- AgCu5 (space group Amm2), (110) surface, 5.5 Å film: r2SCAN average nearest-neighbor distance ⟨d<sub>NN</sub>⟩ 2.457 angstrom, slab thickness between the outermost nuclei 4.772 angstrom, shortest interatomic distance 2.392 angstrom
- RhAsTe (100) (space group Pca2<sub>1</sub>, orthorhombic), 9.2 Å film: HSE06 average nearest-neighbor distance ⟨d<sub>NN</sub>⟩ 2.460 angstrom, slab thickness between the outermost nuclei 7.673 angstrom, shortest interatomic distance 2.366 angstrom
- Sc<sub>3</sub>Ga<sub>4</sub>Ge<sub>2</sub> (10-10) (space group P-62m, hexagonal), 11.9 Å film: r2SCAN average nearest-neighbor distance ⟨d<sub>NN</sub>⟩ 2.632 angstrom, slab thickness between the outermost nuclei 10.30 angstrom, shortest interatomic distance 2.570 angstrom
- MoVC<sub>2</sub>, (10-10) surface slab, about 10 Å thick, with B for the outermost C: PBEsol average nearest-neighbor distance ⟨d<sub>NN</sub>⟩ 2.059 angstrom, out-of-plane distance between the outermost atoms 8.936 angstrom, nearest-neighbour distance from a substitution site to the rest of the slab 2.111 angstrom